Simulation summary

According to r²SCAN, a Ga atom (with a share of the trapped electrons; neighbours O at 1.85, 1.92 and 1.93 Å; nearest metal Ga at 2.42 Å; 3.63 Å from the defect) at interstitial H (charge -1; as a hydroxyl; nearest metals Zn at 2.5 Å, Ga at 2.7 Å, In at 2.9 Å, Ga at 3.3 Å and Ga at 3.6 Å) in amorphous InGaZnO4 of low density (5.24 g/cm³) (remark: not checked against measurements; a learned potential made the glass; metals trap two of the electrons, and in HSE06 such forms are almost never as stable as charge +1; includes a lasting rearrangement of the glass; without the cell's charged background, about 0.2 eV higher per unit of positive charge; with the core hole its sign may differ) has a Ga 1s binding energy shift in the initial-state approximation, relative to the Ga mean in the pristine film of 0.16 eV and an initial-state Ga 1s core-level binding energy shift relative to the same atom in the defect-free structure of 0.23 eV.

According to r²SCAN-D4//ωB97X-D3(BJ), the gas-phase dissociative electron attachment e⁻ + AsI → As + I⁻ (remark: not checked against measurements) has an E_th (thermochemical, 0 K) of -0.75 eV.

At the LAK on r²SCAN geometries level, a hydroxyl's H at interstitial H (charge +1) in In-Zn-O in the amorphous phase (In:Zn at. ratio 1:1) (remark: such values missed their lab check, which had only other elements; a learned potential made the glass; some sites aren't minima in HSE06; most sites include a lasting rearrangement of the glass) shows an arithmetic mean of the ²H C_Q magnitudes at 15 sites of 0.207 MHz, a ²H C_Q magnitude (min. of 15 sites) of 0.081 MHz, a largest absolute ²H quadrupole coupling constant C_Q among 15 sites of 0.295 MHz, a 1σ spread in the magnitude of C_Q(²H) across 15 sites of 0.072 MHz, an arithmetic mean of the ²H C_Q magnitudes at the 5 sites where the O carrying the H is bound to 2 In and 1 Zn of 0.182 MHz and a size of the quadrupole coupling C_Q of ²H (mean over the 4 sites where its O is bonded to 3 In) of 0.218 MHz.

At the HSE06+rVV10 on r²SCAN+rVV10 geometries level, Bi single atom on suspended monolayer h-BN with a single V_B defect (remark: not checked against measurements; the saddle is unconfirmed; assumes that the spin changes freely) shows a ΔE‡ for passage through the sheet, relative to the landing site of 7.06 eV.

At the scalar-relativistic r²SCAN level, an isolated pair of neutral Ca and Rb atoms (lowest electronic state found, positive if the Rb end is positive) shows a dipole moment at a separation of 2 Å of 2.13 D, a dipole moment at a separation of 2.2 Å of 3.35 D, a dipole moment at a separation of 2.4 Å of 4.15 D, a dipole moment at a separation of 2.6 Å of 4.65 D, a dipole moment at a separation of 2.8 Å of 4.98 D and a dipole moment at a separation of 3 Å of 5.24 D.

According to B2GP-PLYP-D3(BJ)//ωB97X-D3(BJ), the gas-phase dissociative ionization e⁻ + nBuOH → CH3CH2CH2CH2O⁺ (rearranged) + H + 2 e⁻ (parent molecule: 1-butanol) (remark: this method's mean absolute error is over its lab check's limit) has an E_th (thermochemical, 0 K) of 10.36 eV.

At the harmonic transition-state theory on optB88-vdW//rev-vdW-DF2 level, the reaction Ti(cyclo[CCHCHCHCH])Cl3* → TiCl3* + cyclo[CCHCHCHCH]* on Si-terminated C54-TiSi2(111) (remark: the same calculation in rev-vdW-DF2 missed its lab check on barriers; the surface itself rearranges) shows a base-10 logarithm of the per-site reverse rate constant in s⁻¹ at 300 °C and unit coverages of 6.2.

At the r²SCAN level, a free-standing wire, 0.77 nm across and running along [100], of nickel silicide NiSi (Pnma, #62) (20 atoms per repeat, as Ni10Si10, 300 K, current along the wire) (remark: not checked against measurements; partly reconstructed from the ideal cut) shows a ballistic Landauer conductance at μ − E_F = -0.2 eV of 2.02 G₀, a ballistic Landauer conductance at μ − E_F = -0.1 eV of 1.74 G₀, a ballistic Landauer conductance at μ − E_F = +0.1 eV of 2.96 G₀ and a ballistic Landauer conductance at μ − E_F = +0.2 eV of 2.81 G₀.

At the r²SCAN level, an O interstitial in indium phosphide InP (in its lowest form at each charge) shows an Ω_rel at q = 0 of 13.8 Å3, a (dE_f/dε_∥)_min over orientations, (001) biaxial strain, tension positive, q = 0 of -69 meV/%, a (dE_f/dε_∥)_max over orientations, (001) biaxial strain, tension positive, q = 0 of -45 meV/%, a strain sensitivity of the defect formation energy under [110] uniaxial tensile stress, signed minimum over orientations (q = 0) of -69 meV/% and a rate of change of the formation energy with uniaxial-stress tensile strain along [110], q = 0, highest value over orientations of 3 meV/%.

According to r²SCAN+rVV10, a gain peak (mostly the O-H stretch of hydrogen-bonded OH bonded to two Al and Hf; the lower in wavenumber of 2 such) in the infrared difference spectrum (after less before, reacting groups only, field normal to the surface, 20 cm-1 line width) of the step O-H* + HfCl4 → O-HfCl3* + HCl on hydroxylated α-Al2O3(0001), with 15.3 bridging OH per nm² (1.4 nm² cell) (remark: not checked against measurements; the product may have lower forms) has an increase in infrared intensity per cell (equivalent single line of the same height) of 3.7 km/mol.

According to r²SCAN+rVV10, an F atom (bonded to 2 Mo of the surface) of the adsorbed product of the step WF5* → WF4* + F* (earlier: WF6 dissociates at its bond to F) on bare Mo(110) (coverage 0.89 per nm²) (remark: the product may have lower forms) has a shortest F(adsorbate)–Mo(surface) bond length of 2.10 angstrom, a largest F(adsorbate)–Mo(surface) bond distance of 2.16 angstrom and a perpendicular height above the outermost heavy atom of the adsorbate-free substrate of 1.6 angstrom.

According to RPBE at r²SCAN's lattice, an O interstitial complexed with a Si-on-C antisite defect in 4H-SiC (4H polytype, charge 0, C1 symmetry, local vibrational mode: the 3rd highest of 3 found about its light atoms, an asymmetric Si-Si-Si stretch, in a phonon gap) (remark: its lab check passed, but had no case like this; the structure changed as it relaxed) has a harmonic wavenumber of 648 cm^-1.

According to r²SCAN+rVV10//rev-vdW-DF2, Rh(111) with adsorbed BHOC(CF3)(CHC(CF3)(O)) (remark: the same calculation in rev-vdW-DF2 missed its lab check; the slab's lower magnetic state isn't used) has a formation energy w.r.t. BH3(g), H2O(g), CH4(g), HF(g) and H2(g) of 5.75 eV.

According to transition-state theory on rev-vdW-DF2//r²SCAN+rVV10, the reaction [C6H4N3]* + HfCl4 → Cl* + [C6H4N3]HfCl3 at a full inhibitor layer of benzotriazole (bound by benzotriazole + OH* → C6H4N3* + H2O; 2.1 per nm²) on amorphous SiO2 surface with an OH density of 4.1 nm⁻² (1.45 nm² cell, gas at 10 Pa) (remark: not checked against measurements; an unconfirmed saddle; one patch of a glass that a learned potential made; the slab has a lower form; with estimated vibrations) has a log10 of the net rate per site in s⁻¹ at 150 °C, ignoring competing reactions of -8.0, a log10 of the net rate per site in s⁻¹ at 250 °C, ignoring competing reactions of -6.5 and a log10 of the net rate per site in s⁻¹ at 350 °C, ignoring competing reactions of -5.5.

According to HSE06 on r²SCAN geometries, an O atom (bonded to 1 In, 2 Ga and 1 Zn at 1.88 to 2.28 Å) in amorphous oxide with a metal composition of In:Ga:Zn = 1:3:2 (defect-free, quenched sample 3) (remark: such values missed their lab check; a learned potential made the glass) has a ¹⁷O C_Q of 2.05 MHz.

According to rev-vdW-DF2, a 4-layer stack of H-MoTe2 in AbA BcB CaC AbA stacking (sites lettered from the bottom, anions in capitals, doped by two symmetric gates, carriers at 300 K, atoms held fixed) (remark: not checked against measurements) has a p_3/p_tot (layers numbered from the bottom) at hole doping p_tot = 1×10¹³ cm⁻² of 0.37, a p_4/p_tot (layers numbered from the bottom) at hole doping p_tot = 1×10¹³ cm⁻² of 0.43, a p_1/p_tot (layers numbered from the bottom) at hole doping p_tot = 0.3×10¹³ cm⁻² of 0.01, a p_2/p_tot (layers numbered from the bottom) at hole doping p_tot = 0.3×10¹³ cm⁻² of 0.10, a p_3/p_tot (layers numbered from the bottom) at hole doping p_tot = 0.3×10¹³ cm⁻² of 0.42 and a p_4/p_tot (layers numbered from the bottom) at hole doping p_tot = 0.3×10¹³ cm⁻² of 0.47.

According to RPBE//rev-vdW-DF2, tmeda adsorbed on Si-terminated CoSi2(111) (tmeda: tetramethylethylenediamine) (remark: the same calculation in rev-vdW-DF2 missed its lab check) has a binding energy to the surface (negative if bound) of 0.05 eV and an E_f [CH4(g)/NH3(g)/H2(g) reference] of 7.21 eV.

According to ωB97M-V//ωB97X-D3(BJ), gaseous IrCp(C2H4)⁺ (cation of: (cyclopentadienyl)(ethylene)iridium) has a ground-state multiplicity of 2.

At the HISS level, an Y interstitial in Si (net spin 2 μB at charge +1 and 3 μB at charge 0) (remark: the spin is unsure; from an extrapolated curve; such barriers missed their lab check, and real ones can be far lower) shows a ΔE_b for electron capture, q = +1 (classical, from potential energy curves along the configuration coordinate) of 0.16 eV.

At the r²SCAN+rVV10 level, the etch step (*Si)GeH3 → *SiH + GeH2(g) (GeH2 leaving; once the site has reacted with 2 H2) on dimerized Si0.5Ge0.5(100)-(2×1) with all dimer atoms singly capped by hydrogen (at the Ge that starts bonded to H at 1.53, H at 1.53, H at 1.54 and Si at 2.39 Å, whose 1.53 Å bond breaks, whose 2.39 Å bond breaks, 1.22 nm² cell) (remark: may include the relief of strain in an etched pit; one random arrangement of the alloy) shows a zero-point correction to the reaction energy (to the separated products) of -0.14 eV.

According to r²SCAN, a Ga atom (bonded to 5 O; 3.28 Å from the defect) at an O vacancy (charge +2; the missing O was bonded to 2 In and 1 Ga; nearest metals In at 2.1 Å, In at 2.7 Å, Ga at 3.0 Å, Ga at 3.1 Å and Ga at 3.2 Å) in In-Ga-O in the amorphous phase (In:Ga at. ratio 1:1) (remark: not checked against measurements; a learned potential made the glass; includes a lasting rearrangement of the glass; without the cell's charged background, about 0.2 eV higher per unit of positive charge; with the core hole its sign may differ) has a Ga 1s binding energy shift in the initial-state approximation, relative to the Ga mean in the pristine film of -0.28 eV and an initial-state Ga 1s core-level binding energy shift relative to the same atom in the defect-free structure of 0.19 eV.

According to ωB97M-V//ωB97X-D3(BJ), the gas-phase dissociative electron attachment e⁻ + PF2Cl → PFCl + F⁻ (remark: not checked against measurements) has an E_th (thermochemical, 0 K) of 2.02 eV.

At the r²SCAN-D4/SMD//B3LYP-D4 level, the aqueous cleavage of the Si-Si bond of SiH(OH)-SiH2 in the ring SiH(OH)(SiH2)4 (a cluster model of amorphous silicon) by OH⁻ (3 further explicit waters, etchant at 1 mol/L, direct path with no adduct) (remark: this method missed its lab check; the change with temperature is unreliable; a lower path may exist) shows a per-bond log10 TST rate (rate in s⁻¹) for 1 M etchant at T = 80 °C of 1.7.

According to r²SCAN+rVV10, a C atom (in C2F3O2; bonded to 2 O and C) of reacted CF3COOH (split into C2F3O2 (on Ir) and H (on O)) on Ir(111) with one fcc-bound O atom per four top-layer Ir atoms (2×2 periodicity) (coverage 0.98 per nm²) (remark: other products may be lower) has a minimum bond distance r_min(C–O) of 1.25 angstrom, a d_max(C–O) of 1.26 angstrom, a C-C bond distance of 1.54 angstrom and a perpendicular height above the outermost heavy atom of the adsorbate-free substrate of 1.4 angstrom.